Crystal; Space group; Functional; RPA equilibrium volume [Å³ per atom]
InNZr3; #63; the RPA on the volume (on r²SCAN's orbitals); 18.26